## (110) V5Ti surface [C2/m], 14.5 Å thick
r²SCAN+rVV10 results
density of states within about 0.2 eV of the Fermi level: 1.360 states/eV per atom

## PdScMg2 [F-43m]
PBEsol results
density of states within about 0.2 eV of the Fermi level: 0.856 states/eV per atom
mean Fermi velocity: 3.543 10⁵ m/s
shear modulus (Hill average): 26.61 GPa
Young's modulus (Hill average): 71.41 GPa
elastic constant C11: 92.78 GPa
elastic constant C12: 66.63 GPa

## (100) Cu5Au surface [Cmmm], 5.5 Å thick
PBEsol results
density of states within about 0.2 eV of the Fermi level: 0.400 states/eV per atom

## (010) IrV2WO8 surface [Imm2], 9.9 Å thick
vdW-DF-C09 results
density of states within about 0.2 eV of the Fermi level: 0.366 states/eV per atom
spin polarisation near the Fermi level: 94.14 %
largest spin moment on one atom: 1.170 μB

## (110) Zn2IrMg2 surface [C2/c], 8.5 Å thick
r2SCAN results
density of states within about 0.2 eV of the Fermi level: 0.360 states/eV per atom

## VCo2Si3 [R3m], (11-20) surface, 5.6 Å film
LDA results
density of states within about 0.2 eV of the Fermi level: 0.775 states/eV per atom

## MgPtPdGe [F-43m], (110) surface, 8.8 Å film
MS-B86bl results
density of states within about 0.2 eV of the Fermi level: 0.454 states/eV per atom

## Sn2VS2Se4 [Cm], atomically thin sheet, 1-layer
rVV10 results
density of states within about 0.2 eV of the Fermi level: 0.404 states/eV per atom
spin polarisation near the Fermi level: 50.34 %
largest spin moment on one atom: 0.806 μB

## VMo4 [C2/m]
MS-PBEl results
density of states within about 0.2 eV of the Fermi level: 0.513 states/eV per atom

## PdNiCu4, (110) film, about 9 Å thick, with Zn for the outermost Cu
r2SCAN results
remark: doubtful
density of states within about 0.2 eV of the Fermi level: 0.350 states/eV per atom

## (110) Ru3Ti5 surface [P4/mmm], 10.8 Å thick
r2SCAN results
density of states within about 0.2 eV of the Fermi level: 0.678 states/eV per atom

## Y2IrNi [Amm2], (010) surface, 3.9 Å film
r²SCAN+rVV10 results
density of states within about 0.2 eV of the Fermi level: 0.623 states/eV per atom

## (100) Ag2Pd5Sc surface [I4/mmm], 4.0 Å thick
r²SCAN+D3(BJ) results
density of states within about 0.2 eV of the Fermi level: 0.398 states/eV per atom

## Pt2YMgSi2 [P-3m1]
r²SCAN+SOC results
density of states within about 0.2 eV of the Fermi level: 0.351 states/eV per atom

## (100) Ni4La2P3 surface [I-4m2], 7.9 Å thick
LDA results
density of states within about 0.2 eV of the Fermi level: 0.664 states/eV per atom

## SrCu2In5 [C2/m], (001) surface, 4.0 Å film
PBEsol results
density of states within about 0.2 eV of the Fermi level: 0.884 states/eV per atom